Compound & Space group & Functional & Result \\
\hline
ZnTiNSb & P3m1, trigonal & DFT (PBE) & ρ 5.820 g/cm³; average nearest-neighbor distance ⟨d$_{NN}$⟩ 2.104 Å; unit-cell edge length a 3.320 Å; c 7.444 Å; average distance from the Zn site to its 8 nearest neighbors 2.650 Å \\
MoRh$_{3}$ & Pm$\bar{3}$m, cubic & DFT (PBEsol) & ρ 12.15 g/cm³; average nearest-neighbor distance ⟨d$_{NN}$⟩ 2.694 Å; unit-cell edge length a 3.810 Å; average distance from the Mo site to its 12 nearest neighbors 2.694 Å \\